rearranged configuration of F- and NH-bearing amorphous Si3N4, recoil ejection of N from the surface, 11.16 eV primary knock-on atom N, 1.35 Å deeper than the outermost atom, 3 N–Si bonds to the slab, directed along the normal toward vacuum, 1.16 nm² cell, 0 K, one simulation; r2SCAN molecular dynamics (remark: a learned potential made the glass); atomic-sphere-projected spin magnetic moment of the nitrogen at 4.48 fs into the trajectory 0.00 μB; atomic-sphere-projected spin magnetic moment of the nitrogen at 9.86 fs into the trajectory 0.00 μB; atomic-sphere-projected spin magnetic moment of the nitrogen at 17.83 fs into the trajectory 1.32 μB; atomic-sphere-projected spin magnetic moment of the nitrogen at 28.33 fs into the trajectory 1.65 μB; atomic-sphere-projected spin magnetic moment of the nitrogen at 44.83 fs into the trajectory 1.84 μB